Calculated properties

SOGGA gives the Au₄Cu(101) surface (space group No. 139) (11.3 Å film) a WF of 5.00 eV.
GGA-PBEsol gives the (010) surface of Ag2TeS3 (space group Cc) (11.4 Å film) an electron affinity (EA) of 3.79 eV.